DFT results

With LDA on r2SCAN+rVV10 geometries, we obtain for an unsupported 3-cation-layer HfO2 (100) slab cleaved from the tetragonal P42/nmc phase (3.6 x 3.6 x 5.2 Å reference cell for hkl, uncovered surfaces) (remark: not checked against measurements; the film left that phase as it relaxed, and what it became depends on the search) an unsigned vacuum potential jump ΔV_vac between opposite faces of 0.47 eV.

With r2SCAN on r2SCAN+rVV10 geometries, we obtain for an unsupported 5-cation-layer slab model of the (111) surface of cubic fluorite CeO2 (Fm-3m) (5 HF(ads) per side per cell, cell area 51 Å²) (remark: not checked against measurements; some molecules are loosely bound and turn easily; sensitive to the arrangement of H) an unsigned vacuum potential jump ΔV_vac between opposite faces of 0.00 eV.

With HSE06 on r2SCAN+rVV10 geometries, we obtain for an unsupported 6-cation-layer ZrO2 (110) slab cleaved from the tetragonal P42/nmc phase (orientation given for a 3.6 × 3.6 × 5.2 Å bulk cell, 1 × 2 nitrogen atoms replacing 1 × 3 oxygen atoms per 26 Å² cell on each face) (remark: not checked against measurements; it may have no barrier to the lower form; only metastable) an unsigned vacuum potential jump ΔV_vac between opposite faces of 0.01 eV.

Calculations on an unsupported 5-cation-layer Hf0.5Zr0.5O2 (101) slab cleaved from the tetragonal P42/nmc phase (hkl relative to a 3.6 Å × 3.6 Å × 5.2 Å cell, alternating Hf and Zr cation planes, each surface covered with 3 H2O per 45 Å² cell) with r2SCAN+rVV10 (remark: not checked against measurements; it may have no barrier to the lower form; sensitive to the arrangement of H; only metastable) yield an unsigned vacuum potential jump ΔV_vac between opposite faces of 0.07 eV.